DFT results

The (10-1) surface of Ag2CdSiS4 (Pc) was studied in r2SCAN+rVV10, where its E$_{surf}$ equals 0.55 J m⁻².